Computed values

## gas-phase ion-pair formation e⁻ + SiMe2Br → SiMeBr⁺ + CH3⁻ + e⁻
CCSD(T)//ωB97X-D3(BJ) results
remark: not checked against measurements
thermochemical threshold energy at 0 K: 10.83 eV

## gas-phase electron–PO2H collision process yielding the PO2⁺ fragment ion, a neutral H atom and 2 free electrons
PBE0-D3(BJ)//ωB97X-D3(BJ) results
remark: not checked against measurements
thermochemical threshold energy at 0 K: 14.23 eV

## gas-phase dissociative ionization e⁻ + TiCl3(SMe) → TiCl3 + SMe⁺ + 2 e⁻
r2SCAN-D4//ωB97X-D3(BJ) results
remark: not checked against measurements
thermochemical threshold energy at 0 K: 11.98 eV

## gas-phase dissociative ionization e⁻ + Ir(acac)3 → Ir(acac)2 + acac⁺ (rearranged) + 2 e⁻, acac: acetylacetonato
PBE0-D3(BJ)//ωB97X-D3(BJ) results
remark: not checked against measurements
thermochemical threshold energy at 0 K: 11.64 eV

## dissociative electron attachment to gas-phase PtF yielding F⁻ and Pt
PBE0-D3(BJ)//ωB97X-D3(BJ) results
remark: not checked against measurements; a ground state's spin is unsure
thermochemical threshold energy at 0 K: 0.21 eV

## gas-phase DEA pathway of RuH2(CO)3 with RuH2(CO)2⁻ as the ionic fragment and CO as the neutral fragment
CCSD(T)//ωB97X-D3(BJ) results
remark: not checked against measurements
thermochemical threshold energy at 0 K: 0.08 eV

## gas-phase ion-pair formation e⁻ + SiMe2(tBu) → SiMe(tBu)⁺ + CH3⁻ + e⁻
B2GP-PLYP-D3(BJ)//ωB97X-D3(BJ) results
remark: not checked against measurements
thermochemical threshold energy at 0 K: 10.11 eV

## gas-phase electron–BH3(PH3) collision process yielding the BH2(PH3)⁺ fragment ion, a neutral H atom and 2 free electrons
r2SCAN-D4//ωB97X-D3(BJ) results
remark: not checked against measurements
thermochemical threshold energy at 0 K: 10.66 eV

## gas-phase electron-impact dissociative ionization BI2 + e⁻ → I⁺ + BI + 2e⁻
B2GP-PLYP-D3(BJ)//ωB97X-D3(BJ) results
remark: not checked against measurements
thermochemical threshold energy at 0 K: 12.52 eV

## gas-phase dissociative ionization e⁻ + TaCl3(OMe) → TaCl2(OMe)⁺ + Cl + 2 e⁻
PBE0-D3(BJ)//ωB97X-D3(BJ) results
remark: not checked against measurements
thermochemical threshold energy at 0 K: 11.16 eV

## dissociative (e,2e) ionization of gas-phase Ni(CO)3 to CO⁺ and neutral Ni(CO)2
B2GP-PLYP-D3(BJ)//ωB97X-D3(BJ) results
remark: not checked against measurements
thermochemical threshold energy at 0 K: 15.75 eV

## gas-phase electron-impact dissociative ionization TiClI + e⁻ → Cl⁺ + TiI + 2e⁻
B2GP-PLYP-D3(BJ)//ωB97X-D3(BJ) results
remark: not checked against measurements
thermochemical threshold energy at 0 K: 17.94 eV

## the gas-phase dissociative electron attachment e⁻ + GeMe3 → GeMe2⁻ + CH3
ωB97M-V//ωB97X-D3(BJ) results
remark: not checked against measurements
thermochemical threshold energy at 0 K: 1.54 eV

## gas-phase ion-pair formation e⁻ + RuMeCl → RuCl⁺ + CH3⁻ + e⁻
ωB97M-V//ωB97X-D3(BJ) results
remark: not checked against measurements; a ground state's spin is unsure
thermochemical threshold energy at 0 K: 10.31 eV

## HfCl2I⁻ formation by electron attachment to gas-phase HfCl3I with loss of a neutral chlorine atom
ωB97M-V//ωB97X-D3(BJ) results
remark: not checked against measurements
thermochemical threshold energy at 0 K: 3.83 eV

## gas-phase dissociative electron attachment e⁻ + GaH2Ph → GaH2⁻ + Ph
ωB97M-V//ωB97X-D3(BJ) results
remark: not checked against measurements
thermochemical threshold energy at 0 K: 2.53 eV

## polar dissociation of an isolated PH(SiH3) molecule to PH⁻ and SiH3⁺ by electron impact
PBE0-D3(BJ)//ωB97X-D3(BJ) results
remark: not checked against measurements
thermochemical threshold energy at 0 K: 10.08 eV

## e + MoCl4(NH2) → NH2 + MoCl4+ + 2e (dissociative ionization, gas phase)
CCSD(T)//ωB97X-D3(BJ) results
remark: not checked against measurements; some of this molecule's thresholds have a large triples correction
thermochemical threshold energy at 0 K: 11.04 eV

## gas-phase electron-impact dissociative ionization NiI(NH2) + e⁻ → I⁺ + Ni(NH2) + 2e⁻
CCSD(T)//ωB97X-D3(BJ) results
remark: not checked against measurements; includes a large, rough spin-orbit shift; spin-contaminated
thermochemical threshold energy at 0 K: 13.20 eV

## dissociative electron attachment to gas-phase SnBr yielding Br⁻ and Sn
CCSD(T)//ωB97X-D3(BJ) results
remark: not checked against measurements; an atom's spin-orbit lowering may be too small
thermochemical threshold energy at 0 K: 0.02 eV

## the gas-phase dissociative ionization e⁻ + Co(SiCl3)(CO)2 → Co(CO)2⁺ + SiCl3 + 2 e⁻
B2GP-PLYP-D3(BJ)//ωB97X-D3(BJ) results
remark: not checked against measurements; a ground state's spin is unsure
thermochemical threshold energy at 0 K: 9.08 eV

## gas-phase electron-impact dissociative ionization TeOF + e⁻ → F⁺ + TeO + 2e⁻
B2GP-PLYP-D3(BJ)//ωB97X-D3(BJ) results
remark: not checked against measurements
thermochemical threshold energy at 0 K: 20.93 eV

## gas-phase DEA pathway of MgCl(SH) with MgCl⁻ as the ionic fragment and SH as the neutral fragment
PBE0-D3(BJ)//ωB97X-D3(BJ) results
remark: not checked against measurements
thermochemical threshold energy at 0 K: 1.91 eV

## e + TaO(NH2)2 → NH2 + TaO(NH2)+ + 2e (dissociative ionization, gas phase)
CCSD(T)//ωB97X-D3(BJ) results
remark: not checked against measurements
thermochemical threshold energy at 0 K: 11.78 eV